1. a-SiOCN (11 at.% H, Si40O40N18C10H14 supercell), reaction Si-O + CH3OH → Si-OCH3 + H-O of one molecule with one Si-O bond, at one 1.63 Å bond picked for a low transition state, with the attacked Si bonded to 4 O, and the leaving O to 2 Si at an angle of 144° to the bond, in the product: r2SCAN+rVV10 (remark: the glass is a bond-switching model) Bader charge of the attacked Si 3.25 e, Bader charge of the leaving O -1.48 e, Bader charge of the molecule's O -1.38 e, Bader charge of the transferred H 0.66 e